Computed values

Task: estimate the OFR2 result for HLaO (F4̄3m, No. 216).
Answer: calculated smallest valence-to-conduction band gap at the same k-point 3.800 eV

Q: What does PBEsol give for the (010) face of Co₆FeGa₃ (P2₁/m, No. 11) (6.0 Å slab)?
A: The magnetization M is 0.98 Bohr magnetons per atom.